[r²SCAN] PtSn4-type Sn₄Ir, +1.5% (001) biaxial strain, out-of-plane dimension fixed (remark: doubtful): total energy per atom referenced to zero strain = 6.049 meV per atom